[r²SCAN+rVV10] S-covered Ag(111) at a coverage of 10.4 S atoms/nm², starting from the clean surface, 0.86 nm² surface cell (remark: a rebuilt layer, which a real surface needn't reach; from a provisional projection): pre-modification mean ICOHP of intact back bonds to Ag for lifted surface Ag coordinated by 2 added S = -0.65 eV, average back-bond ICOHP after modification (intact bonds to Ag only, lifted surface Ag coordinated to 2 added S) = -0.34 eV